Calculated properties

PET-OMat-S (machine-learned potential) gives Tl$_2$InBi$_3$ in P$\bar{3}$m1 a formation energy of 0.07 eV per atom.

DFT-LDA predicts that BaRbFe$_4$As$_4$ in Cmmm (remark: doubtful: it includes the strain energy of another functional's geometry) has a formation energy of -0.50 eV per atom.